DFT results

r2SCAN meta-GGA predicts that the (110) surface of Mn5Fe2Ni3 (P4/mmm) (4.0 Å film) has a surface energy of 1.92 J/m2.

HSE06 hybrid DFT gives the (10-11) surface of Ba2SeH2 (P-3m1) (10.4 Å film) a surface energy of 0.64 J/m2.

N12 predicts that monoclinic Hg1 Li1 Te2 Tl1 (110) (C2/m) (8.6 Å film) (remark: doubtful: it includes the strain energy of another functional's geometry) has a surface energy of 0.17 J/m2.

HSE06 hybrid DFT gives tetragonal Ga2 In1 La1 Pt1 (100) (P4/nmm) (8.8 Å film) (remark: doubtful: it includes the strain energy of another functional's geometry) a surface energy of 1.07 J/m2.

HSE06 hybrid DFT predicts that hexagonal Co6 Ge6 Li1 (10-11) (P6/mmm) (3.7 Å film) (remark: doubtful: it includes the strain energy of another functional's geometry) has a surface energy of 1.72 J/m2.

optB88-vdW gives trigonal Au2 Ni1 Sb6 (11-20) (P-31m) (10.2 Å film) (remark: doubtful: it includes the strain energy of another functional's geometry) a surface energy of 0.69 J/m2.

DFT (PBEsol) gives orthorhombic Au1 Ba3 (110) (Cmcm) (4.2 Å film) a surface energy of 0.42 J/m2.

r2SCAN meta-GGA predicts that orthorhombic Ga2 In1 Sb3 (110) (Cmc21) (4.3 Å film) has a surface energy of 0.39 J/m2.